| Crystal | Space group | System | Theory | Atomic volume [A^3/atom] |
|---|---|---|---|---|
| YIrRh₂C | P4/mmm, tetragonal | - | GGA-PBEsol | 14.2 |
| LuCuO₂ | P6₃/mmc, hexagonal | -1.5% biaxial strain in the (10-10) plane | GGA-PBEsol | 14.1 |